Q: What does vdW-DF2 give for BuSH adsorbed on bare NiSi(010), in the setting Pnma, whose b is the shortest axis (molecular adsorption, coverage 0.89 nm⁻²) (remark: the thin slab distorts; the surface is metastable, as it has a lower form; at best metastable, as a reacted form is lower in r2SCAN+rVV10)?
A: The shortest interfacial S-Ni bond, adsorbate S to substrate Ni is 2.47 Å.